First-principles data

DFT-r2SCAN run on monoclinic K3TlAc2O6 (potassium thallium actinium oxide) [C2/m] finished: mean net atomic charge of K from Bader analysis = 0.81 e, mean net atomic charge of Tl from Bader analysis = 1.42 e, mean net atomic charge of Ac from Bader analysis = 2.19 e, mean net atomic charge of O from Bader analysis = -1.37 e
DFT-r2SCAN run on tetragonal CrPd6Bi intermetallic [P4/mmm] finished: Cr 3d orbital occupancy per atom = 4.8, DOS-weighted average of E − EF over occupied Cr 3d states = -1.70 eV, Pd 4d orbital occupancy per atom = 9.4, DOS-weighted average of E − EF over occupied Pd 4d states = -2.69 eV, Bi 6s orbital occupancy per atom = 1.7, DOS-weighted average of E − EF over occupied Bi 6s states = -11.34 eV